DFT results

| crystal | symmetry | case | method | remark | result |
|---|---|---|---|---|---|
| Mg3O4Zn | No. 12 | (001) biaxial strain, ε = +0.5% | rigid-ion Morse (force field) | - | min. optical phonon freq. at Γ (imag. as negative) 165.8 cm-1 |
| Al3GaN4 | No. 221 | at a pressure of 9 GPa | GGA-PBEsol | - | min. optical phonon freq. at Γ (imag. as negative) 236.2 cm-1 |
| NaCl-type InTe | - | -3% [001] uniaxial strain | PBE+D3(BJ) | - | min. optical phonon freq. at Γ (imag. as negative) 75.95 cm-1 |
| N2SiZn | No. 156 | - | LDA | - | min. optical phonon freq. at Γ (imag. as negative) 162.4 cm-1 |
| Hf2TiVN4 | P2/m | - | MACE-MPA-0 (machine-learned potential) | - | min. optical phonon freq. at Γ (imag. as negative) 70.91 cm-1 |
| NSc | No. 186 | at the lattice parameters of InN | LDA | - | min. optical phonon freq. at Γ (imag. as negative) 172.2 cm-1 |
| AlPO4 | I-4 | -2.25% biaxial strain in the (001) plane | GGA-PBEsol | - | min. optical phonon freq. at Γ (imag. as negative) 129.4 cm-1 |
| AgErNi4 | No. 216 | - | MACE-MPA-0 (machine-learned potential) | - | min. optical phonon freq. at Γ (imag. as negative) 116.9 cm-1 |
| PtRu | No. 123 | - | MACE-MPA-0 (machine-learned potential) | - | min. optical phonon freq. at Γ (imag. as negative) 143.0 cm-1 |
| MnTi3 | No. 221 | - | GGA-PBEsol | - | min. optical phonon freq. at Γ (imag. as negative) 119.5 cm-1 |
| Cu2LiZn | No. 123 | - | LDA | - | min. optical phonon freq. at Γ (imag. as negative) 179.6 cm-1 |
| C2SiTi | No. 156 | at a pressure of 9 GPa | GGA-PBE | - | min. optical phonon freq. at Γ (imag. as negative) 82.37 cm-1; one-third of the trace of the high-frequency dielectric tensor 12.61; orientationally averaged refractive index in the long-wavelength limit 3.550 |
| CNNbZr | No. 123 | +3.6% equibiaxial strain in (001), other strain components zero | PET-OMat-S (machine-learned potential) | - | min. optical phonon freq. at Γ (imag. as negative) 175.5 cm-1 |
| La2PbSi2Zn | No. 44 | - | MACE-MPA-0 (machine-learned potential) | doubtful: it relaxed to a cell whose proportions differ from the given one's by over 8% | min. optical phonon freq. at Γ (imag. as negative) -33.46 cm-1 |
| C4PbSi3 | No. 156 | +1.5% [11-20] uniaxial strain | GFN1-xTB (tight binding) | - | min. optical phonon freq. at Γ (imag. as negative) 91.40 cm-1 |
| InN3Sc2 | No. 139 | (001) biaxial strain, ε = -1% | PET-MAD-S 1.6 (machine-learned potential) | - | min. optical phonon freq. at Γ (imag. as negative) 147.3 cm-1 |